Computed values

MgCd2SeTe2 in P3m1 | PET-MAD-S 1.6 (machine-learned potential) | modulus of rigidity (Hill average) 13.30 GPa | Young's modulus (Voigt–Reuss–Hill average) 35.87 GPa | stiffness matrix element C11 60.73 GPa | stiffness matrix element C12 29.24 GPa | stiffness matrix element C13 27.65 GPa | stiffness matrix element C33 65.72 GPa
Cs2YAuCl6 in Fm-3m, cubic | PBE | ΔE_f -1.77 eV per atom
ordered CdS0.5Se0.5 in P-4m2, tetragonal | GW (G₀W₀@PBE) | computed min. direct gap 1.565 eV
MnZnSe2 in P-6m2 | PBE | V/N 24.1 A^3/atom
Ti3VWC5 in R3m, rhombohedral, [0001], [1-100] shear strain component = +4.5% | PBE | density of electronic states g(E) within roughly 0.2 eV on either side of the Fermi level 0.400 states/eV per atom | strain energy per atom 13.23 meV atom⁻¹ | shearing stress 9.442 GPa
TaSi5C6 in P3m1, trigonal, (11-20) plane strained biaxially by -2.4%, remaining dimensions unchanged | LDA | density of electronic states g(E) within roughly 0.4 eV on either side of the Fermi level 0.184 states/eV per atom
Pb2ZrHfO6 in Pmm2, orthorhombic | HSE06@PBE | computed min. direct gap 3.718 eV
Sr2ZrTiO6 in Fm-3m | revPBE | computed electronic band gap 2.43 eV
V2MoRu in Fm-3m, cubic | PBEsol | min. optical phonon freq. at Γ (imag. as negative) 200.9 cm^-1
CdPSe3, two-dimensional crystal | PBEsol (remark: without LO-TO splitting) | highest Γ-point phonon frequency 458 cm^-1
ordered In0.5Al0.5Sb in P3m1, trigonal, (0001) biaxial strain, ε = -0.5% | WC | average electron effective mass 0.04 m_0
Hf3SnS8 in P2/m | PBE+D3(BJ) | ΔE_f -1.38 eV per atom
γ-triphosphorus pentanitride in Imm2, orthorhombic, (001) plane strained biaxially by -3.6%, remaining dimensions unchanged | PBE+D3(BJ) | reciprocal of the direction-averaged inverse hole effective mass 0.998 m_0
A15 Nb3Ge in Pm-3n, +2% biaxial strain in the (110) plane, other dimensions held | r2SCAN | ⟨d_NN⟩ 2.656 angstrom | minimum first-shell distance around Nb 2.553 angstrom | longest Nb bond length in the first coordination shell 3.226 angstrom
ordered GeS0.5Se0.5, two-dimensional crystal, isotropic in-plane strain of +4% | WC (remark: without LO-TO splitting) | highest Γ-point phonon frequency 318 cm^-1
PbAsO3 in Fm-3m, cubic, under 8 GPa pressure | MACE-MPA-0 (machine-learned potential) (remark: without LO-TO splitting) | highest Γ-point phonon frequency 507 cm^-1